Computed values

| formula | symmetry | functional | result |
|---|---|---|---|
| VWAl intermetallic | I4mm | rev-vdW-DF2 | volume per atom 14.8 Å3/atom |
| Pt2RhAuZn2 intermetallic | I4/mmm | SOGGA | electronic density of states near the Fermi level (within about 0.4 eV) 0.705 states/eV per atom; ΔE_mix vs. P4/mmm Pt3AuZn2 and P4/mmm Rh3AuZn2 0.223 meV atom⁻¹ |